{"formula": "ZnPb3O4", "sg": "P4mm", "case": "+1% uniaxial strain along [100], other dimensions held", "xc": "PET-OMAD-S+D3(BJ) (machine-learned potential)", "energy difference ΔE with respect to the unstrained lattice [meV atom⁻¹]": 0.528, "uniaxial stress (tension positive) [GPa]": 0.980}
{"formula": "Al2PAs", "sg": "P-4m2", "case": "-1.2% biaxial strain in the (001) plane", "xc": "GFN1-xTB (tight binding)", "energy difference ΔE with respect to the unstrained lattice [meV atom⁻¹]": 1.875, "avg. in-plane stress (+ = tension) [GPa]": -1.187}
{"formula": "HfZrN2F2", "sg": "P-4m2", "case": "+2% uniaxial strain along [110]", "xc": "PET-MAD-S 1.6 (machine-learned potential)", "energy difference ΔE with respect to the unstrained lattice [meV atom⁻¹]": 5.731, "uniaxial stress (tension positive) [GPa]": 8.029}
{"formula": "ilmenite-type LiNbO3", "case": "-1.2% biaxial strain in the (10-10) plane", "xc": "PET-OMAD-S (machine-learned potential)", "energy difference ΔE with respect to the unstrained lattice [meV atom⁻¹]": 1.367, "avg. in-plane stress (+ = tension) [GPa]": -1.681}